DFT results

According to HSE06, the (Crᵢ–Al_Si) defect complex in diamond cubic Si (space group Fd3̄m) (charge 0, spin 5/2, about C3v symmetry, nucleus: Si with 4 Si at 2.32 to 2.36 Å, 4.83 Å from the atom with the most spin, mean of 3 alike) (remark: the isotropic part lacks core polarization) has an isotropic ²⁹Si hyperfine parameter A_iso of -5.18 MHz and a b(²⁹Si) (A∥ = a + 2b) of -0.29 MHz.